Pt2HfSSe5 (space group Cm) was studied in r2SCAN+D3(BJ), where its hole mass (harmonic mean over directions) equals 0.866 m_e.